Calculated properties

When HfZn<sub>4</sub>N<sub>4</sub> in Pnnm is calculated with r2SCAN, the E<sub>form</sub> is -0.5 eV/atom.
We ran r²SCAN+rVV10 on ZrHfNi<sub>2</sub>S<sub>6</sub> in C2/m and found that its E<sub>form</sub> is -1.1 eV/atom.
When Ti<sub>4</sub>ScP<sub>5</sub> in P6<sub>3</sub>/mmc is calculated with r²SCAN+rVV10, the E<sub>form</sub> is -1.4 eV/atom.
When Te<sub>2</sub>S<sub>4</sub> in Cmc2<sub>1</sub> (no spin) is calculated with r²SCAN+rVV10, the E<sub>form</sub> is 0.1 eV/atom.